Calculated properties

WC run on stannite-type Cu2CdSiTe4 finished: computed band gap = 0.32 eV
HSE12 run on Fr2WOCl5 in I4mm, under biaxial strain of +1% in the (001) plane finished: computed band gap = 0.00 eV
MACE-MPA-0 (machine-learned potential) run on Sc3AlO in P63/mmc finished: elastic constant C44 = 37.97 GPa, Poisson's ratio (Hill average) = 0.242, longitudinal speed of sound in a polycrystal = 6.746 km/s, transverse speed of sound in a polycrystal = 3.934 km/s, elastic Debye temperature = 502.4 K
TASK run on ordered Sb2Te2Se0.5S0.5 in P2/m finished: mean electron mass = 0.12 m_e